Computed values

Au2Ag (P-3m1, no. 164) by r²SCAN => lattice parameter a 2.893 Å, c-axis length 7.224 Å, mass per unit volume 15.92 g/cc, avg. NN distance r_NN 2.893 Å, shortest interatomic distance d_min 2.893 Å
HfZrSn2S8 (Pm), sheet, 1 layer by LDA => conduction band minimum below the vacuum level 5.59 eV
MoRu2Co (P4/mmm, no. 123), neutral cobalt vacancy (VCo), pure-element reservoirs, 32-atom supercell by PBE => ΔE_f 2.60 eV
FeCo2Ni (R3m, no. 160) by PBEsol => magnetic moment per atom 1.60 μ_B/atom
Sn2GeSiO8 (Cmmm, no. 65), tin-site antimony (SbSn), sublattice concentration 1/4 by PBE => lattice parameter a 6.480 Å, b lattice parameter 6.582 Å, c-axis length 6.111 Å, avg. dopant–NN distance (6 neighbors) 2.076 Å, volume change per atom 1.752 %
CdCl2 (R-3m), sheet, 1 layer by PBE+D4 => conduction band minimum below the vacuum level 4.13 eV
B2NP (P3m1, no. 156) by PBEsol => formation enthalpy -0.32 eV per atom
Mg3ZnSO3 (Amm2, no. 38) by BLYP+D3 => formation enthalpy -2.22 eV per atom